According to HSE06 hybrid DFT, IrPS in P2₁3 (under uniaxial strain of +2.4% in the [001] direction) has a theoretical band gap of 2.70 eV.

According to HSE06+D3(BJ), Tl₂O₂FI in Pmm2 has a theoretical band gap of 0.00 eV.

According to HSE06 hybrid DFT, GdIrSi₃ in I4mm has a theoretical band gap of 0.00 eV.

According to WC, WPd₄ in I4/m has a theoretical band gap of 0.00 eV.

According to DFT (PBEsol), Pb₂Hg₂Se₃Te in P3m1 has a theoretical band gap of 0.15 eV.

At the DD-r²SCANH level, CsYLuF₇ in Amm2 (constrained to the CsLuScF₇ lattice) shows a theoretical band gap of 12.01 eV.

According to DD-r²SCANH, Zn₃SbI₃ in Pm has a theoretical band gap of 2.43 eV.

At the HSE06 hybrid DFT level, In2Ga3NAs4 in R3m (+2% biaxial strain in the (0001) plane) shows a theoretical band gap of 0.00 eV.

According to HISS, ZrSn₂S₅Se in P3m1 has a theoretical band gap of 1.54 eV.

At the GW (G0W0 from PBEsol) level, InBN₂ in P4̄m2 (at 1.5 GPa) shows a theoretical band gap of 1.60 eV.

According to AM05, Ti2MoAl in Fm-3m has a theoretical band gap of 0.00 eV.

According to DSH, Ca₅P₈ in C2/m has a theoretical band gap of 2.02 eV.